First-principles data

Crystal & Symmetry & System & Method & Remark & Result \\
\hline
4H-SiC & P63mc & C on Si's site next to vanadium (V, which isn't a vacancy) on Si's site, 4H polytype, charge +1, on the Si site with 4 C at 1.88 to 1.89 Å and the Si site with 4 C at 1.89 to 1.90 Å & r2SCAN meta-GGA & such values missed their lab check; the frozen core may make Si's shifts 10 to 20% too large & mean initial-state Si 2p binding energy shift of 2 atoms at 2.6 Å from the defect centre, relative to the pristine crystal 0.53 eV; mean initial-state Si 2p binding energy shift of 4 atoms at 4.0 Å from the defect centre, relative to the pristine crystal 0.29 eV; Si 2p binding energy shift relative to defect-free bulk in the initial-state approximation (single atom 4.5 Å from the defect centre) 0.24 eV \\
iridium & Fm$\bar{3}$m & (5 3 $\bar{1}$) surface plane, unreconstructed, vicinal to (110) & RPBE on rescaled PBEsol geometries & not checked against measurements & vacuum work function 4.9 eV \\
(110) face of bare tantalum & - & ordered monolayer of the sulfonic acid C4H10O3S (R-SO3H → RSO3* + ½ H2, R = butyl), 5.21 molecules per nm², 2 per cell & optB88-vdW on rev-vdW-DF2 geometries & not checked against measurements; noisy by about 0.05 eV & work function Φ of the uncoated substrate 4.99 eV \\
a Ge dangling bond (backed by two Ge and one O) near the interface of Al2O3 on Ge(001) & - & 0.3 Å into the Ge from interface 2, the lower (001) face of Ge against Al2O3, total charge 0, reaction: Ge-H + H′2 → Ge-H′ + HH′ & HISS & one path at one site in one model; more than one step, with one saddle converged; not checked against measurements & saddle-point energy measured from the neutral passivated site and a gas-phase H$_{2}$ molecule at infinite separation 2.33 eV \\
a 3-atom Pt cluster on bare InP(110) & - & lowest form found, including any reaction with the surface & rev-vdW-DF2 & the same calculation in r2SCAN+rVV10 missed its lab check; an atom lies within the surface; may include a change of the surface itself; it reacts with the surface, and a lower structure may well be missing & per-atom dissociation energy of the supported cluster into isolated adatoms 0.39 eV \\
Zn-doped AlSb (F-43m, 5.4×10²⁰ cm⁻³, 3.12% of Al sites substituted) & - & periodic array of neutral dopants, at the undoped r2SCAN+rVV10 lattice, no spin-orbit coupling & LAK on r2SCAN geometries & the same calculation in HSE06 missed its lab check & calculated energy gap change of the dopant-free host with an equal number of holes in a homogeneous neutralizing background 0.014 eV; optical mass of the pristine host at the same hole density with compensating jellium 0.422 m_e; unscreened plasmon energy of the undoped host at matched hole density in a homogeneous neutralizing background 1.32 eV \\
Pca2₁ ZrO$_{2}$ & - & clamped to the polar phase's (011) plane at 0% biaxial strain, in its own lowest orientation & r2SCAN meta-GGA & not checked against measurements & minimum pseudocubic lattice parameter 5.071 angstrom; median of the three pseudocubic lattice parameters 5.097 angstrom; longest pseudocubic lattice parameter 5.286 angstrom \\
amorphous mixed oxide of indium, gallium and zinc in the atomic proportions 5:1:6 & - & O atom (bonded to 1 In, 1 Ga and 1 Zn; 3.10 Å from the defect) at interstitial H (charge +1; as a hydroxyl; nearest metals Zn at 2.4 Å, Ga at 2.6 Å, Zn at 2.6 Å, Zn at 2.7 Å and In at 2.8 Å) & r2SCAN meta-GGA & such values missed their lab check; a learned potential made the glass & ¹⁷O quadrupolar coupling constant C_Q 4.62 MHz; quadrupole asymmetry parameter η 0.37 \\
amorphous In-Ga-O with In:Ga = 1:5 & - & Ga atom (neighbours O at 1.87, 1.90, 1.96 and 1.98 Å; H at 1.61 Å; nearest metal Ga at 2.75 Å; 1.61 Å from the defect) at an O vacancy with two H 3.9 and 4.1 Å away (charge 0; as two H on metals; the missing O was bonded to 3 Ga; the metals nearest to the vacant site are Ga at 2.1 Å, Ga at 2.1 Å, Ga at 2.8 Å, Ga at 2.9 Å and Ga at 2.9 Å) & LAK on r2SCAN geometries & such values missed their lab check; a learned potential made the glass; includes a lasting rearrangement of the glass & gallium-71 quadrupolar coupling C_Q -26.4 MHz; quadrupole asymmetry parameter η 0.51 \\
alpha-quartz SiO2 & P3221 & C on Si's site next to a vacancy of O, net spin 0 μB at charge 0 and 1 μB at charge -1, in a metastable form at charge 0 & HSE06 hybrid DFT & it has rearranged away from the named sites; such values missed their lab check & PL band width W(0 K) for electron capture by the 0 state 0.67 eV; full width at half maximum of the emission band at 0 K for hole capture at charge -1 0.68 eV \\
gallium monoarsenide & - & complex of a substitutional Sn impurity at the Ga site and the Ga vacancy, in its lowest form at each charge & HSE06 hybrid DFT & - & double acceptor level (−/2−) above E$_{v}$ 0.49 eV; rate of change with pressure of E$_{T}$ − E$_{V}$ for the (-1/-2) level -9 meV/GPa; linear pressure coefficient of E$_{CBM}$ − ε(-1/-2) 126 meV/GPa \\
inward diffusion of N at the Mo/Si-terminated tetragonal MoSi$_{2}$(110) surface & - & the most weakly bound atom of an adsorbed layer of 9.3 N atoms/nm² (5 per cell), with the others left on the surface, from its most stable site up to 2.15 Å deep to that 2.15 to 4.3 Å deep & RPBE + harmonic transition-state theory on rescaled rev-vdW-DF2 geometries and vibrations & not checked against measurements; the layer reconstructs the surface, and other reconstructions may be lower; a whole plane shifted sideways, so it may depend on the slab's size & log₁₀ rate constant (s⁻¹) at 200 °C -23.7; log₁₀ rate constant (s⁻¹) at 300 °C -17.3; log₁₀ rate constant (s⁻¹) at 400 °C -12.8 \\
the reactant complex of the gas-phase protolysis MnCp2 + CH3CH2OH → Mn(CH3CH2O)Cp + CpH & - & sextet & ωB97X-D3(BJ) & - & sum of Hirshfeld atomic charges Σq over the fragment from reactant 1 -0.17 e; fragment spin population of reactant 1 4.94 \\
amorphous mixed oxide of indium, gallium and zinc in the atomic proportions 1:3:6 & - & O atom (bonded to 3 Zn; 3.09 Å from the defect) at an O vacancy holding one H (charge +1; as H on metal; the missing O was bonded to 1 Ga and 3 Zn; nearest metals Zn at 1.8 Å, Zn at 1.8 Å, Zn at 2.7 Å, Zn at 2.9 Å and Ga at 2.9 Å) & HSE06 on r2SCAN geometries & such values missed their lab check; a learned potential made the glass; includes a lasting rearrangement of the glass & ¹⁷O quadrupolar coupling constant C_Q 5.65 MHz \\
cubic Y2O3 & Ia-3 & Ge on Y's site, on the Y site with 6 O neighbours at a mean 2.28 Å, net spin 1 μB at charge 0 and 0 μB at charge -1 & r2SCAN + one-dimensional multiphonon theory with HSE06 coupling & one charge is never the lowest (negative U); one vibration describes it poorly; the host also self-traps holes; other routes probably dominate; such values missed their lab check badly, and real capture can be far faster & hole trapping cross-section at room temperature, direct multiphonon mechanism, trap charge -1 before capture 2.5e-17 cm² \\
HBr adsorbed on AlN(10-10), with one OH on each top Al and one H on each top N & - & coverage 1.08 per nm², intact & r2SCAN+rVV10 & the surface is metastable, as it has a lower form; at best metastable, as a reacted form is lower in r2SCAN+rVV10 & deformation energy of the surface 0.03 eV; energy cost of distorting the adsorbate from its free geometry to its adsorbed geometry 0.00 eV; interaction energy between the deformed adsorbate and the deformed surface -0.30 eV; change in nonlocal dispersion energy on adsorption -0.14 eV; ΔZPVE upon adsorption 0.04 eV; highest-frequency harmonic mode of the adsorbate 2585 cm⁻¹ \\
TiB2 & P6/mmm & AlB2-type structure, in tension along [10-10], other stresses relaxed & r2SCAN meta-GGA & - & minimum B–B distance at maximum stress among atoms that are neighbors in the unstrained crystal 1.73 angstrom; length of the longest original B–B bond at the stress maximum 2.14 angstrom; d$_{min}$(Ti–B) at peak stress (neighbor pairs of the unstrained lattice) 2.42 angstrom; longest Ti-B distance at maximum stress among pairs that are neighbours in the undeformed lattice 2.49 angstrom \\
zinc monoxide & - & substitutional Rh impurity at the Zn site, charge +1, spin 1, about C3v symmetry, nucleus: O with 4 Zn at 1.96 to 1.98 Å, 4.97 Å from the atom with the most spin, mean of 6 alike & HSE06 hybrid DFT & - & isotropic hyperfine interaction with the oxygen-17 nucleus -1.46 MHz; anisotropic part b of the ¹⁷O hyperfine interaction (A∥ = a$_{iso}$ + 2b) -0.45 MHz; C$_{Q}$(¹⁷O) -0.26 MHz; η 0.61; spin density integrated over the atom's Voronoi cell 0.004 electrons; p contribution to the site's PAW-sphere spin magnetisation 0.004 electrons \\
an extra F atom in amorphous Ta75Si25 & - & in one cell, at the most stable site, with nearby atoms Ta 2.09, Ta 2.17, Ta 2.21, Ta 2.22 Å away, without zero-point energy & RPBE on rescaled r2SCAN geometries & not checked against measurements; a learned potential made the glass & energy of solution per solute atom at the most favorable site with respect to gas-phase F$_{2}$ -1.66 eV \\
activated complex through which Ti(CH$_{3}$)Cl$_{3}$ and SiH$_{2}$I$_{2}$ exchange ligands in the gas phase to form TiCl$_{3}$I and SiH$_{2}$ICH$_{3}$ & - & singlet path & ωB97X-D3(BJ) & - & modulus of the imaginary frequency ω‡ 132 cm⁻¹; r(Ti–Si) for the extra bond linking the two reactants 2.65 angstrom; bond order (Mayer) of the additional Ti···Si bonding interaction between the reactants 0.39; r(Ti–H) for the extra bond linking the two reactants 1.98 angstrom; bond order (Mayer) of the additional Ti···H bonding interaction between the reactants 0.26; sum of Hirshfeld atomic charges Σq over the fragment from reactant 1 -0.08 e \\
InGaZnO$_{4}$ in the amorphous phase & - & O atom (of those within 4 Å) whose 1s level changes most at an O vacancy (charge +2) & r2SCAN ΔSCF & not checked against measurements; a learned potential made the glass; without the cell's charged background, about 0.2 eV higher per unit of positive charge; some sites include a lasting rearrangement of the glass & mean shift in O 1s core-electron binding energy (ΔCEBE) across the 3 sites whose first coordination shell is 3 In, measured from the O average in the defect-free film 0.09 eV; O 1s XPS binding energy shift from the oxygen average of the defect-free film, mean of the 7 sites coordinated to 1 In and 2 Ga 0.48 eV; O 1s BE shift vs. the defect-free film's O mean (average of the 8 sites with 1 In, 1 Ga, and 1 Zn nearest neighbors) 0.25 eV; O 1s BE shift vs. the defect-free film's O mean (average of the 11 sites with 1 In, 1 Ga, and 2 Zn nearest neighbors) 0.61 eV \\
Mo((CH3)3CN)2(N(CH3)2)2 adsorbed on Mo(321) precovered with 1.8 (CH3)3CN per nm² & - & 1.67 nm² cell & optB88-vdW//rev-vdW-DF2 & the same calculation in rev-vdW-DF2 missed its lab check on clean surfaces; it may split as it lands & adsorbate binding energy (negative = attractive) -3.93 eV \\
first TS in the Si-O bond-breaking reaction of H$_{2}$F$_{3}$⁻(aq) with the SiO$_{2}$ model cluster Si(OSiH$_{3}$)(OH)$_{2}$-OH & - & 3 further explicit waters, etchant at 1 mol/L, associative path; at this point: Si-F forms and H transfer & B3LYP-D4/C-PCM & - & distance between the central Si and the leaving O 1.656 angstrom; modulus of the imaginary frequency ω$_{i}$ 152 cm⁻¹; internuclear distance of the nascent Si–F bond 2.193 angstrom; angle of the bond being formed to the leaving-group bond 80 ° \\
amorphous Ga2O3 & - & O atom (bonded to 3 Ga; 2.57 Å from the defect) at interstitial H (charge +1; as a hydroxyl; nearest metals Ga at 2.5 Å, Ga at 2.5 Å, Ga at 2.6 Å, Ga at 2.8 Å and Ga at 2.8 Å) & r2SCAN meta-GGA & such values missed their lab check; a learned potential made the glass & ¹⁷O quadrupolar coupling constant C_Q 5.99 MHz; quadrupole asymmetry parameter η 0.28 \\